formula  case  method  spin population summed over all Ge atoms [electrons]  spin population summed over all O atoms [electrons]  spin population summed over all Sc atoms [electrons]
rutile GeO$_2$  scandium at the germanium position (ScGe), net charge 0, electron spin 1/2, roughly Cs local symmetry  hybrid DFT (HSE06)  -0.02  1.03  -0.01